Relaxed structures from a DFT study of interstitial O near the interface of SiO2 on the polar faces of 4H-SiC

They can include metastable forms and reference structures, such as a clean host or a free molecule. Learned potentials proposed many of the starting structures, and made any amorphous part.

A periodic cell (C91H8O64Si120, charge -1, net moment 1 μB), relaxed in r2SCAN:
283
Lattice="11.0972 0 0 -0.4268 11.089 0 -0.8096 0.6209 25.9901" pbc="T T T"
C 4.043 4.628 0.505
C 3.155 7.62 0.621
C 7.941 1.036 0.73
C 4.902 1.634 0.666
C 0.955 5.293 0.722
C 6.139 6.856 0.697
C 8.253 9.02 0.691
C 10.833 0.107 0.761
C 1.867 2.377 0.761
C 9.995 3.044 0.782
C 7.015 3.883 0.773
C 9.168 6.06 0.807
C 0.167 8.283 0.796
C 5.287 9.813 0.774
C 2.3 10.552 0.756
Si 3.604 2.896 1.24
Si 2.738 5.849 1.16
Si 6.576 2.169 1.342
Si 5.72 5.124 1.286
Si 7.837 7.316 1.339
Si 4.86 8.08 1.32
Si 1.88 8.811 1.333
Si 7.018 10.314 1.257
Si 1.441 0.653 1.371
Si 0.586 3.573 1.377
Si 8.722 4.31 1.38
Si -0.241 6.579 1.425
Si 9.964 9.493 1.361
Si 4.013 11.035 1.357
Si 9.617 1.358 1.486
C 2.739 5.837 3.121
C 6.582 2.145 3.232
C 3.605 2.894 3.166
C 5.716 5.105 3.19
C 7.864 7.312 3.227
C 4.866 8.067 3.21
C 1.893 8.798 3.227
C 9.988 9.514 3.25
C 7.022 10.306 3.184
C 4.022 11.028 3.239
C 1.456 0.662 3.256
C 9.589 1.381 3.325
C 0.606 3.602 3.259
C 8.723 4.35 3.256
C -0.232 6.565 3.282
Si 5.298 3.381 3.837
Si 2.328 4.121 3.817
Si 7.427 5.588 3.846
Si 4.437 6.335 3.815
Si 1.486 7.066 3.843
Si 6.581 8.565 3.826
Si 6.16 0.422 3.853
Si 3.173 1.172 3.851
Si 0.199 1.889 3.913
Si 8.287 2.626 3.882
Si 10.434 4.838 3.884
Si 9.571 7.798 3.878
Si 3.595 9.299 3.858
Si 0.607 10.019 3.871
Si 8.715 10.744 3.889
C 6.164 0.411 5.748
C 5.306 3.374 5.74
C 2.336 4.12 5.731
C 7.436 5.589 5.74
C 4.448 6.337 5.723
C 1.487 7.067 5.742
C 6.584 8.559 5.729
C 3.178 1.166 5.756
C 0.194 1.891 5.79
C 8.291 2.626 5.765
C 10.437 4.843 5.765
C 9.579 7.801 5.763
C 3.601 9.297 5.755
C 0.615 10.023 5.768
C 8.718 10.748 5.772
Si 1.476 0.662 6.399
Si 9.573 1.389 6.382
Si 6.58 2.131 6.373
Si 3.607 2.887 6.382
Si 0.634 3.623 6.377
Si 8.723 4.355 6.368
Si 5.724 5.105 6.356
Si 2.757 5.838 6.378
Si -0.221 6.572 6.367
Si 7.86 7.321 6.357
Si 4.88 8.061 6.365
Si 1.902 8.792 6.384
Si 10.005 9.525 6.393
Si 7.01 10.271 6.389
Si 4.032 11.02 6.385
C 8.731 4.353 8.245
C 5.726 5.106 8.239
C -0.213 6.577 8.243
C 7.863 7.328 8.233
C 1.478 0.666 8.289
C 9.576 1.387 8.255
C 6.581 2.122 8.256
C 3.612 2.881 8.282
C 0.643 3.624 8.257
C 2.759 5.837 8.276
C 4.887 8.06 8.26
C 1.906 8.793 8.275
C 10.011 9.531 8.278
C 7.014 10.275 8.281
C 4.034 11.017 8.282
Si 6.994 3.854 8.836
Si 9.163 6.11 8.827
Si 7.875 0.913 8.914
Si 4.883 1.648 8.938
Si 1.91 2.397 8.925
Si 10.039 3.102 8.851
Si 4.033 4.604 8.917
Si 1.053 5.342 8.911
Si 6.166 6.826 8.884
Si 3.189 7.561 8.914
Si 0.198 8.296 8.901
Si 8.297 9.042 8.902
Si 5.309 9.781 8.919
Si 2.332 10.519 8.915
Si -0.664 11.262 8.908
C 10.056 3.09 10.712
C 6.991 3.844 10.685
C 9.168 6.115 10.675
C 7.883 0.918 10.823
C 1.912 2.405 10.831
C 4.042 4.604 10.824
C 1.056 5.338 10.821
C 6.173 6.824 10.777
C 3.198 7.563 10.817
C 0.198 8.291 10.79
C 8.299 9.041 10.796
C 5.314 9.781 10.822
C 2.333 10.521 10.802
C -0.664 11.27 10.799
C 4.885 1.648 10.865
Si 8.738 4.351 11.108
Si 1.477 0.67 11.415
Si 5.777 5.088 11.389
Si -0.251 6.558 11.405
Si 7.887 7.295 11.392
Si 1.903 8.795 11.421
Si 10.018 9.538 11.401
Si 7.024 10.276 11.445
Si 9.592 1.421 11.459
Si 6.612 2.16 11.453
Si 3.605 2.896 11.508
Si 0.608 3.617 11.464
Si 2.77 5.841 11.459
Si 4.911 8.054 11.458
Si 4.029 10.997 11.483
C 8.749 4.335 12.832
C 1.485 0.671 13.269
C 5.825 5.074 13.263
C -0.274 6.531 13.306
C 7.91 7.266 13.286
C 1.892 8.793 13.292
C 10.025 9.553 13.266
C 7.028 10.278 13.332
C 9.592 1.447 13.433
C 6.63 2.174 13.379
C 0.573 3.619 13.417
C 2.793 5.856 13.363
C 4.937 8.047 13.387
C 4.032 10.981 13.402
C 3.59 2.914 13.473
Si 7.644 5.434 13.805
Si 8.364 2.875 13.89
Si 10.204 4.789 13.863
Si 4.569 6.295 13.921
Si 1.433 7.073 13.908
Si 9.604 7.812 13.859
Si 0.628 10.038 13.892
Si 8.738 10.771 13.939
Si 6.181 0.43 13.979
Si 3.167 1.137 13.982
Si 0.235 1.864 14.007
Si 5.36 3.408 13.964
Si 6.674 8.524 13.97
Si 3.583 9.211 14.014
Si 2.254 4.194 14.054
C 8.726 4.403 15.157
H 1.276 7.155 15.355
O 4.829 6.157 15.544
O 9.542 7.941 15.484
O 0.677 10.193 15.532
O 6.079 0.47 15.592
O 2.95 1.006 15.609
O 5.547 3.621 15.588
O 6.999 8.565 15.597
O 3.413 8.926 15.617
O 8.744 10.515 15.564
O 0.433 1.642 15.66
O 1.99 4.495 15.662
H 8.704 4.443 16.244
Si 8.497 9.006 16.154
Si 1.524 0.518 16.254
Si 5.214 4.906 16.52
H 10.376 1.807 17.118
Si 2.43 5.151 17.095
O 2.537 6.761 17.065
Si 3.208 8.245 17.091
Si 6.233 0.79 17.165
O 7.439 1.85 17.335
O 3.897 4.54 17.377
O 4.878 1.487 17.739
O 6.289 5.282 17.654
O 4.677 8.167 17.745
O 8.777 8.975 17.705
O 1.183 11.457 17.844
O 6.109 10.449 17.872
O 9.989 1.578 17.972
O 2.27 9.159 17.997
O 1.525 4.646 18.326
Si 8.59 2.212 18.427
O 8.72 3.838 18.555
Si 5.643 9.095 18.652
O 8.979 6.549 18.804
Si 1.489 10.236 18.929
Si 8.476 8.091 19.035
Si 4.525 2.238 19.142
O 6.847 8.133 19.107
O 2.962 2.631 19.259
Si 5.87 5.06 19.251
O 5.457 3.51 19.418
Si 8.688 5.135 19.544
O 0.169 9.59 19.529
Si 1.861 3.741 19.65
H 4.806 5.965 19.677
O 8.126 1.505 19.802
O 4.848 9.573 19.958
O 0.47 3.103 20.142
O 7.19 5.269 20.154
O 2.5 10.657 20.15
O 4.936 1.181 20.281
O 9.117 8.763 20.305
O 9.731 4.881 20.742
Si 4.035 10.774 20.651
O 2.43 4.66 20.892
Si -0.888 9.937 20.858
O -0.118 11.423 20.95
Si 8.576 1.177 21.328
Si -0.549 3.596 21.309
O 8.859 10.848 21.506
O 9.512 2.455 21.745
O 1.033 6.7 21.762
O -0.247 9.062 22.129
O 7.206 1.147 22.24
Si 1.623 5.25 22.178
O 4.49 10.683 22.208
O 0.403 4.2 22.507
Si 0.167 7.67 22.736
Si 5.572 11.547 23.064
O 9.958 6.79 23.203
O 2.512 5.502 23.516
O 5.145 1.5 23.927
O 8.809 4.461 24.106
O 1.127 7.896 24.055
O 4.104 3.692 24.238
O 9.752 2.029 24.327
O 5.062 5.982 24.316
O 3.921 8.18 24.27
O 6.665 8.225 24.286
O 2.381 10.12 24.34
O 6.163 10.636 24.255
O -0.022 11.215 24.347
O 2.557 1.609 24.397
O 8.704 10.357 24.365
Si 9.584 5.875 24.459
Si 3.659 5.17 24.603
Si 4.018 2.205 24.781
Si 5.302 7.507 24.815
Si 2.418 8.556 24.75
Si 7.301 9.66 24.815
Si 1.474 11.313 24.896
Si 9.615 11.618 24.878
Si 8.78 3.118 25.038
O 7.424 2.141 25.325
O -0.107 5.639 25.289
O 8.55 6.765 25.354
H 0.98 3.011 25.656
H 6.236 4.489 25.669
H -0.658 8.856 25.691
H 4.446 10.45 25.67

A periodic cell (C91H8O64Si120, net moment 2 μB), relaxed in r2SCAN:
283
Lattice="11.0972 0 0 -0.4268 11.089 0 -0.8096 0.6209 25.9901" pbc="T T T"
C 4.046 4.638 0.503
C 3.16 7.632 0.624
C 7.947 1.048 0.727
C 4.909 1.641 0.657
C 0.957 5.303 0.718
C 6.145 6.865 0.697
C 8.258 9.032 0.695
C 10.838 0.116 0.761
C 1.871 2.388 0.76
C 9.999 3.054 0.78
C 7.018 3.892 0.773
C 9.173 6.068 0.805
C 0.172 8.293 0.798
C 5.291 9.822 0.775
C 2.302 10.564 0.758
Si 3.609 2.906 1.236
Si 2.743 5.861 1.162
Si 6.577 2.179 1.342
Si 5.723 5.134 1.287
Si 7.839 7.329 1.343
Si 4.865 8.091 1.324
Si 1.885 8.823 1.337
Si 7.019 10.327 1.26
Si 1.444 0.665 1.375
Si 0.588 3.582 1.378
Si 8.724 4.319 1.382
Si -0.237 6.593 1.43
Si 9.967 9.505 1.366
Si 4.017 11.047 1.357
Si 9.62 1.369 1.487
C 2.742 5.845 3.122
C 6.586 2.153 3.232
C 3.61 2.902 3.165
C 5.72 5.113 3.191
C 7.869 7.32 3.229
C 4.871 8.075 3.212
C 1.897 8.807 3.229
C 7.026 10.315 3.186
C 4.026 11.037 3.239
C 1.46 0.671 3.258
C 9.593 1.39 3.326
C 0.609 3.611 3.26
C 8.727 4.358 3.258
C -0.228 6.573 3.284
C 9.992 9.523 3.253
Si 5.3 3.389 3.839
Si 2.331 4.129 3.819
Si 7.43 5.596 3.85
Si 4.441 6.344 3.818
Si 1.491 7.075 3.848
Si 6.584 8.574 3.83
Si 6.162 0.431 3.857
Si 3.176 1.181 3.854
Si 0.202 1.898 3.917
Si 8.29 2.634 3.885
Si 10.436 4.846 3.887
Si 9.574 7.808 3.883
Si 3.599 9.309 3.861
Si 0.611 10.029 3.876
Si 8.718 10.754 3.893
C 5.31 3.38 5.742
C 2.34 4.126 5.733
C 7.439 5.596 5.743
C 4.451 6.343 5.725
C 1.491 7.074 5.745
C 6.589 8.566 5.732
C 6.168 0.417 5.751
C 3.181 1.173 5.758
C 0.198 1.898 5.794
C 8.294 2.632 5.768
C 10.44 4.85 5.768
C 9.584 7.808 5.767
C 3.606 9.304 5.757
C 0.619 10.03 5.772
C 8.722 10.756 5.776
Si 1.48 0.669 6.404
Si 9.577 1.396 6.387
Si 6.584 2.137 6.378
Si 3.61 2.892 6.387
Si 0.637 3.629 6.383
Si 8.726 4.361 6.373
Si 5.728 5.11 6.36
Si 2.761 5.843 6.382
Si -0.217 6.578 6.372
Si 7.865 7.327 6.361
Si 4.884 8.067 6.369
Si 1.906 8.798 6.389
Si 10.01 9.532 6.398
Si 7.015 10.278 6.394
Si 4.036 11.026 6.39
C 5.728 5.111 8.243
C -0.209 6.582 8.248
C 7.867 7.333 8.236
C 1.481 0.672 8.294
C 9.579 1.393 8.261
C 6.583 2.128 8.262
C 3.615 2.887 8.287
C 0.647 3.629 8.264
C 8.734 4.358 8.251
C 2.762 5.842 8.28
C 4.891 8.065 8.263
C 1.91 8.798 8.278
C 10.014 9.537 8.282
C 7.017 10.281 8.285
C 4.037 11.023 8.286
Si 6.997 3.857 8.844
Si 9.168 6.114 8.833
Si 7.878 0.918 8.923
Si 4.886 1.653 8.947
Si 1.914 2.401 8.935
Si 10.043 3.107 8.861
Si 4.037 4.607 8.926
Si 1.058 5.346 8.921
Si 6.17 6.829 8.889
Si 3.194 7.565 8.919
Si 0.203 8.3 8.906
Si 8.3 9.046 8.908
Si 5.313 9.785 8.925
Si 2.337 10.524 8.921
Si -0.659 11.266 8.916
C 10.061 3.094 10.724
C 6.993 3.848 10.693
C 9.172 6.12 10.681
C 7.885 0.924 10.831
C 1.914 2.41 10.84
C 4.044 4.607 10.832
C 1.06 5.342 10.83
C 6.177 6.825 10.779
C 3.203 7.566 10.818
C 0.201 8.294 10.793
C 8.301 9.045 10.8
C 5.317 9.786 10.824
C 2.336 10.526 10.805
C -0.661 11.275 10.804
C 4.886 1.655 10.874
Si 8.736 4.359 11.119
Si 1.479 0.676 11.427
Si 5.777 5.093 11.402
Si -0.249 6.563 11.418
Si 7.888 7.3 11.4
Si 1.905 8.8 11.426
Si 10.018 9.543 11.409
Si 9.593 1.426 11.474
Si 6.611 2.166 11.469
Si 3.604 2.902 11.529
Si 0.612 3.623 11.485
Si 2.773 5.847 11.472
Si 4.915 8.058 11.462
Si 7.025 10.282 11.454
Si 4.029 11.004 11.494
C 8.758 4.332 12.842
C 1.489 0.67 13.275
C 5.83 5.073 13.275
C -0.268 6.532 13.317
C 7.917 7.264 13.29
C 1.899 8.794 13.288
C 10.028 9.552 13.269
C 7.032 10.28 13.335
C 9.597 1.449 13.441
C 6.63 2.176 13.396
C 0.579 3.62 13.437
C 2.8 5.862 13.37
C 4.949 8.046 13.378
C 4.035 10.983 13.406
C 3.587 2.916 13.495
Si 7.645 5.436 13.819
Si 8.365 2.877 13.906
Si 10.207 4.793 13.881
Si 4.573 6.302 13.937
Si 1.441 7.081 13.923
Si 9.607 7.814 13.87
Si 0.633 10.036 13.897
Si 8.741 10.774 13.948
Si 6.179 0.429 13.994
Si 3.163 1.133 14.011
Si 0.241 1.859 14.031
Si 5.354 3.411 13.989
Si 6.677 8.527 13.975
Si 3.591 9.21 14.015
Si 2.252 4.211 14.087
C 8.724 4.409 15.168
H 1.29 7.173 15.369
O 9.542 7.944 15.494
O 0.677 10.167 15.529
O 6.075 0.45 15.603
O 2.94 0.98 15.63
O 5.517 3.628 15.612
O 4.83 6.162 15.555
O 7.003 8.568 15.598
O 3.453 8.885 15.595
O 8.747 10.52 15.571
O 0.438 1.617 15.67
O 1.98 4.561 15.683
Si 8.497 9.012 16.158
Si 1.517 0.475 16.294
H 8.699 4.45 16.255
Si 5.189 4.915 16.549
H 10.396 1.787 17.106
Si 2.4 5.225 17.13
O 2.496 6.84 17.129
Si 3.247 8.304 17.12
Si 6.209 0.769 17.181
O 7.426 1.821 17.345
O 3.864 4.597 17.409
O 4.863 1.492 17.732
O 6.275 5.24 17.688
O 4.738 8.098 17.721
O 8.76 8.984 17.714
O 6.081 10.434 17.898
O 1.092 11.401 17.868
O 9.991 1.571 17.955
O 2.539 9.428 17.975
O 1.488 4.669 18.342
Si 8.593 2.186 18.412
O 8.713 3.81 18.556
Si 5.62 9.067 18.666
O 8.94 6.523 18.764
O 0.576 8.673 18.941
Si 8.454 8.055 19.002
Si 1.337 10.153 19.01
Si 4.483 2.197 19.148
O 2.929 2.633 19.241
O 6.847 8.14 19.154
Si 5.849 5.006 19.284
O 5.431 3.457 19.461
Si 8.671 5.115 19.524
Si 1.841 3.745 19.646
H 4.799 5.92 19.724
O 8.157 1.466 19.799
O -0.05 10.615 19.945
O 4.819 9.515 19.976
O 0.471 3.07 20.183
O 7.187 5.222 20.167
O 4.829 1.102 20.267
O 9.132 8.694 20.296
O 2.406 10.501 20.274
O 9.748 4.916 20.706
Si 3.953 10.685 20.662
O 2.409 4.668 20.889
Si 10.053 9.866 20.935
Si 8.584 1.222 21.334
Si -0.556 3.64 21.308
O 9.029 10.974 21.558
O 9.487 2.513 21.753
O 1.037 6.734 21.77
O -0.255 9.1 22.149
O 7.221 1.092 22.224
Si 1.623 5.276 22.174
O 4.487 10.642 22.212
O 0.384 4.247 22.513
Si 0.176 7.688 22.751
Si 5.556 11.524 23.048
O 9.953 6.825 23.207
O 2.513 5.52 23.515
O 5.145 1.511 23.889
O 8.815 4.475 24.104
O 1.125 7.93 24.063
O 4.109 3.704 24.233
O 9.749 2.036 24.323
O 5.068 5.993 24.315
O 3.926 8.193 24.272
O 6.673 8.237 24.287
O 2.389 10.137 24.345
O 6.16 10.65 24.266
O -0.018 11.232 24.338
O 2.559 1.622 24.394
O 8.705 10.365 24.361
Si 9.585 5.891 24.455
Si 3.663 5.181 24.596
Si 4.028 2.212 24.764
Si 5.308 7.517 24.813
Si 2.428 8.575 24.755
Si 7.299 9.674 24.82
Si 1.479 11.328 24.9
Si 9.617 11.627 24.88
Si 8.781 3.13 25.036
O 7.423 2.153 25.324
O -0.106 5.668 25.287
O 8.551 6.776 25.358
H 0.982 3.02 25.655
H 6.239 4.499 25.668
H -0.654 8.865 25.693
H 4.452 10.458 25.672

A periodic cell (C91H8O64Si120, charge -2), relaxed in r2SCAN:
283
Lattice="11.0972 0 0 -0.4268 11.089 0 -0.8096 0.6209 25.9901" pbc="T T T"
C 4.058 4.63 0.503
C 3.168 7.623 0.618
C 7.96 1.042 0.728
C 4.927 1.632 0.655
C 0.97 5.298 0.721
C 6.154 6.859 0.697
C 8.27 9.022 0.696
C 10.85 0.11 0.757
C 1.883 2.38 0.758
C 10.011 3.048 0.783
C 7.03 3.887 0.775
C 9.185 6.065 0.804
C 0.182 8.287 0.796
C 5.301 9.815 0.775
C 2.317 10.558 0.755
Si 3.623 2.896 1.228
Si 2.752 5.852 1.157
Si 6.592 2.171 1.341
Si 5.734 5.127 1.284
Si 7.851 7.319 1.338
Si 4.872 8.082 1.318
Si 1.896 8.816 1.329
Si 7.033 10.318 1.252
Si 1.455 0.656 1.368
Si 0.602 3.578 1.374
Si 8.738 4.315 1.376
Si -0.226 6.583 1.423
Si 9.979 9.498 1.36
Si 4.03 11.039 1.354
Si 9.634 1.361 1.482
C 2.749 5.84 3.121
C 6.593 2.149 3.232
C 3.617 2.896 3.162
C 5.726 5.108 3.191
C 7.874 7.315 3.227
C 4.876 8.07 3.209
C 1.904 8.802 3.225
C 7.032 10.31 3.183
C 4.033 11.032 3.238
C 1.467 0.666 3.255
C 9.6 1.385 3.323
C 0.617 3.606 3.258
C 8.734 4.354 3.255
C -0.221 6.569 3.282
C 9.999 9.517 3.251
Si 5.308 3.384 3.837
Si 2.339 4.123 3.816
Si 7.437 5.591 3.847
Si 4.447 6.338 3.816
Si 1.496 7.069 3.843
Si 6.59 8.569 3.826
Si 6.17 0.425 3.853
Si 3.183 1.175 3.85
Si 0.208 1.892 3.913
Si 8.298 2.63 3.882
Si 10.444 4.841 3.883
Si 9.581 7.801 3.879
Si 3.605 9.303 3.858
Si 0.617 10.023 3.871
Si 8.725 10.747 3.888
C 6.169 0.414 5.749
C 5.311 3.378 5.74
C 2.342 4.123 5.731
C 7.441 5.592 5.741
C 4.453 6.34 5.724
C 1.493 7.071 5.743
C 6.589 8.563 5.729
C 3.183 1.17 5.756
C 0.2 1.894 5.79
C 8.296 2.629 5.765
C 10.442 4.846 5.765
C 9.584 7.804 5.764
C 3.607 9.301 5.755
C 0.62 10.027 5.769
C 8.723 10.752 5.772
Si 1.48 0.666 6.402
Si 9.578 1.393 6.384
Si 6.584 2.135 6.376
Si 3.611 2.89 6.386
Si 0.639 3.626 6.38
Si 8.727 4.358 6.37
Si 5.728 5.108 6.359
Si 2.762 5.841 6.381
Si -0.217 6.575 6.369
Si 7.864 7.324 6.359
Si 4.884 8.065 6.368
Si 1.907 8.796 6.387
Si 10.009 9.529 6.395
Si 7.014 10.275 6.392
Si 4.036 11.024 6.388
C 8.731 4.356 8.246
C 5.725 5.109 8.242
C -0.212 6.58 8.244
C 7.862 7.331 8.234
C 1.479 0.669 8.29
C 9.576 1.391 8.255
C 6.58 2.126 8.259
C 3.612 2.884 8.284
C 0.644 3.627 8.258
C 2.759 5.84 8.278
C 4.886 8.063 8.262
C 1.907 8.796 8.276
C 10.01 9.534 8.278
C 7.013 10.279 8.283
C 4.034 11.021 8.284
Si 6.992 3.857 8.842
Si 9.162 6.113 8.831
Si 7.873 0.917 8.92
Si 4.881 1.652 8.947
Si 1.909 2.4 8.932
Si 10.039 3.105 8.857
Si 4.032 4.606 8.925
Si 1.053 5.345 8.917
Si 6.163 6.83 8.891
Si 3.188 7.564 8.92
Si 0.198 8.3 8.904
Si 8.295 9.045 8.906
Si 5.307 9.784 8.926
Si 2.332 10.522 8.921
Si -0.665 11.265 8.912
C 10.051 3.094 10.715
C 6.985 3.848 10.689
C 9.163 6.118 10.676
C 7.877 0.923 10.826
C 1.906 2.409 10.835
C 4.036 4.605 10.83
C 1.052 5.341 10.824
C 6.165 6.827 10.781
C 3.193 7.566 10.819
C 0.193 8.294 10.789
C 8.292 9.044 10.795
C 5.307 9.785 10.826
C 2.328 10.524 10.803
C -0.669 11.274 10.798
C 4.878 1.652 10.873
Si 8.732 4.354 11.115
Si 1.472 0.673 11.422
Si 5.77 5.091 11.4
Si -0.256 6.561 11.411
Si 7.88 7.297 11.396
Si 1.897 8.798 11.429
Si 10.011 9.541 11.402
Si 9.586 1.424 11.467
Si 6.604 2.164 11.464
Si 3.596 2.897 11.526
Si 0.604 3.62 11.476
Si 2.765 5.844 11.47
Si 4.902 8.059 11.472
Si 7.017 10.28 11.452
Si 4.02 11 11.499
C 8.739 4.338 12.837
C 1.474 0.672 13.266
C 5.813 5.077 13.271
C -0.283 6.533 13.306
C 7.899 7.267 13.284
C 1.881 8.797 13.291
C 10.012 9.555 13.259
C 7.016 10.282 13.332
C 9.584 1.45 13.433
C 6.617 2.18 13.387
C 0.563 3.622 13.425
C 2.785 5.862 13.367
C 4.924 8.054 13.396
C 4.019 10.984 13.413
C 3.573 2.915 13.491
Si 7.633 5.436 13.811
Si 8.354 2.877 13.896
Si 10.195 4.792 13.869
Si 4.559 6.304 13.937
Si 1.425 7.081 13.916
Si 9.593 7.815 13.856
Si 0.615 10.041 13.895
Si 8.728 10.773 13.941
Si 6.166 0.433 13.991
Si 3.146 1.131 14.013
Si 0.23 1.859 14.02
Si 5.342 3.412 13.981
Si 6.662 8.527 13.975
Si 3.562 9.214 14.05
Si 2.239 4.207 14.079
C 8.714 4.407 15.162
H 1.264 7.163 15.36
O 9.53 7.94 15.477
O 0.638 10.181 15.521
O 6.072 0.482 15.597
O 2.916 0.976 15.628
O 5.506 3.629 15.603
O 4.828 6.167 15.551
O 6.993 8.563 15.594
O 3.372 8.928 15.635
O 8.731 10.513 15.559
O 0.426 1.631 15.654
O 1.968 4.543 15.675
H 8.692 4.445 16.249
Si 8.49 9.006 16.158
Si 1.49 0.478 16.312
Si 5.182 4.918 16.541
H 10.387 1.851 17.078
Si 2.388 5.218 17.121
O 2.456 6.824 17.097
Si 6.213 0.768 17.184
Si 3.092 8.349 17.178
O 7.409 1.838 17.366
O 3.857 4.599 17.394
O 6.273 5.246 17.671
O 8.776 8.969 17.7
O 4.858 1.461 17.752
O 4.593 8.175 17.772
O 6.094 10.415 17.85
O 9.974 1.588 17.907
O 1.055 11.437 17.876
O 2.233 9.337 18.028
O 1.495 4.653 18.339
Si 8.594 2.189 18.428
O 8.712 3.818 18.572
Si 5.616 9.064 18.645
O 8.964 6.527 18.804
O 6.819 8.06 19.011
Si 8.451 8.07 19.019
Si 4.495 2.188 19.163
O 2.94 2.621 19.244
Si 1.2 10.26 19.175
Si 5.853 5.016 19.27
O 5.432 3.467 19.435
O 0.221 8.967 19.505
Si 1.846 3.727 19.644
Si 8.677 5.12 19.551
H 4.794 5.922 19.702
O 8.185 1.454 19.804
O 4.946 9.564 20.006
O 0.459 3.096 20.155
O 7.178 5.232 20.167
O 0.091 11.136 20.179
O 4.873 1.13 20.306
O 8.984 8.795 20.311
O 2.499 10.482 20.27
Si -0.796 9.822 20.677
Si 4.013 10.695 20.679
O 9.721 4.886 20.755
O 2.43 4.634 20.895
Si 8.69 1.107 21.314
Si -0.556 3.601 21.314
O 9.114 10.885 21.495
O 9.518 2.46 21.762
O 1.058 6.694 21.765
O -0.213 9.09 22.098
O 7.303 1.035 22.231
Si 1.628 5.242 22.172
O 4.531 10.641 22.237
O 0.399 4.207 22.517
Si 0.192 7.699 22.698
Si 5.622 11.52 23.043
O 9.983 6.817 23.199
O 2.525 5.484 23.517
O 5.2 1.52 23.878
O 1.141 7.91 24.042
O 8.826 4.48 24.113
O 4.146 3.697 24.247
O 9.774 2.042 24.335
O 5.08 5.988 24.317
O 3.936 8.181 24.272
O 6.682 8.232 24.288
O 2.407 10.126 24.349
O 6.175 10.652 24.3
O 0.003 11.237 24.343
O 2.601 1.609 24.39
Si 9.611 5.897 24.446
O 8.724 10.358 24.37
Si 3.677 5.17 24.595
Si 2.429 8.559 24.74
Si 4.071 2.197 24.754
Si 5.318 7.513 24.812
Si 7.319 9.666 24.818
Si 1.5 11.322 24.891
Si 9.634 11.624 24.866
Si 8.797 3.131 25.034
O 7.44 2.155 25.326
O -0.089 5.644 25.289
O 8.578 6.783 25.354
H 0.993 3.012 25.652
H 6.249 4.493 25.67
H -0.644 8.858 25.69
H 4.461 10.45 25.672
